- Co at the (10-13)[1-210] symmetric tilt grain boundary in hcp Ru, substituting for Ru, 2.25 solute atoms per nm²: GGA-PBEsol (remark: the functionals differ on the solute's moment) Co solute magnetic moment 0.00 μ_B
- *CHNH$_{2}$ → *CHNH + *H on TaSi$_{2}$(10-12) (Si-terminated): rev-vdW-DF2 (remark: the surface itself rearranges) length of the breaking N-H bond in the transition state 1.60 Å, abs(ν$_{imag}$) at the TS, rigid slab 1168 cm-1, net Bader charge of the adsorbate at the transition state -1.45 e, change in forward activation energy on including zero-point energy -0.23 eV
- isolated Pt atom on suspended single-layer h-BN containing a V_B, strained 2% biaxially in tension: rev-vdW-DF2 on r2SCAN+rVV10 geometries (remark: the same calculation in r2SCAN+rVV10 missed its lab check) binding energy at the most stable site, relative to the free atom (positive = bound) 7.29 eV, transition-state energy for penetration relative to the free atom -6.20 eV, relative energy of the deepest site (zero: adatom on pristine sheet) -5.38 eV, E$_{TS}$ for penetration vs. adatom on the pristine sheet -4.29 eV
- clean NiSi(010) surface (indexed in Pnma with b as the shortest axis), surface Si atom (bonded to 6 Ni and Si, and to Mo of the adsorbate; 1.1 Å below the adsorbate-free surface's top heavy atom) beside intact adsorbed MoO2Cl2, coverage 0.89 per nm²: r2SCAN on r2SCAN+rVV10 geometries (remark: the thin slab distorts; the surface is metastable, as it has a lower form) ground-state Bader charge of Si 0.36 e, q$_{Bader}$(Si) with the core hole (hole charge included) -0.45 e
- bare Pt(111), reaction HfCl4 → HfCl3* + Cl* at a full inhibitor layer of butanethiol (bound by BuSH → C4H9S* + ½ H2; 5.4 per nm²), less one molecule per cell,, 1.67 nm² cell: r2SCAN+rVV10 (remark: not checked against measurements; the inhibitors move aside, over an unknown barrier) reaction energy to the adsorbed products, relative to the separated reactants -0.89 eV
- wurtzite AlN with La on 16.7% of the cation sites, stress-free, one quasi-random Al40La8N48 cell, single domain: r2SCAN+rVV10 (remark: not checked against measurements) C11 287 GPa, C12 133 GPa, C13 105 GPa, C33 310 GPa, C44 80 GPa
- amorphous indium-zinc oxide (5:1 In:Zn), O atom (bonded to 3 In and 1 Zn; 3.11 Å from the defect) at an O vacancy holding one H (charge +1; as H on metal; the missing O was bonded to 1 In and 2 Zn; nearest metals In at 1.8 Å, Zn at 2.1 Å, Zn at 2.7 Å, In at 3.6 Å and In at 3.6 Å): LAK on r2SCAN geometries (remark: such values missed their lab check; a learned potential made the glass) ¹⁷O NMR quadrupolar coupling parameter C_Q -1.79 MHz
- clean tungsten (110) surface, reaction [C4H7O]* + Mo(NtBu)2(NMe2)2 → NMe2* + [C4H7O]Mo(NtBu)2(NMe2)* (Mo(NtBu)2(NMe2)2 = bis(tert-butylimido)bis(dimethylamido)molybdenum) at a full inhibitor layer of butanal (bound by butanal → C4H7O* + ½ H2; 4.0 per nm²), less one molecule per cell,, 1.48 nm² cell: optB88-vdW//r2SCAN+rVV10 (remark: not checked against measurements) reaction energy to the adsorbed products, relative to the separated reactants -0.44 eV